InGa<sub>4</sub>AlN<sub>6</sub> (P3m1) by PET-OMAD-S (machine-learned potential) → V/N 12 Å³/atom
CoZrTa<sub>2</sub>O<sub>8</sub> (P2) by PBE+U → V/N 12 Å³/atom
TiTaNbCo<sub>9</sub> (P4mm), under biaxial strain of +3% in the (110) plane by PBEsol → electronic density of states near the Fermi level (within about 0.4 eV) 1.243 states/eV per atom, E<sub>strain</sub> 30.86 meV per atom, mean biaxial stress (tension positive) 14.04 GPa
La<sub>2</sub>NiZnO<sub>6</sub> (R-3), under uniaxial strain of -1.5% in the [0001] direction by PBEsol → E<sub>strain</sub> 1.795 meV per atom, uniaxial stress (tension positive) -3.254 GPa
Li<sub>3</sub>SbS<sub>4</sub> (P-43m) by LDA → V/N 26 Å³/atom
GeCO<sub>4</sub> (F-43m) by MACE-MPA-0 (machine-learned potential) → elastic stiffness c11 161.2 GPa, elastic stiffness c12 150.9 GPa, elastic stiffness c44 -28.53 GPa
NaZnCO3F (P-6m2), at 6 GPa by vdW-DF-cx → V/N 11 Å³/atom
Al2PAs (R3m) by PBEsol (remark: without LO-TO splitting) → highest Γ-point phonon frequency 417 1/cm